First-principles data

compound & space group & method & reflectivity at 450 nm [%] & reflectivity at 550 nm [%] & reflectivity at 633 nm [%] & reflectivity at 650 nm [%] \\
\hline
Ca2PdGa3 & Cm & r2SCAN & 57 & 57 & 56 & 57 \\
NiRuGa$_2$ & Fm$\bar{3}$m & r2SCAN & 43 & 52 & 50 & 51 \\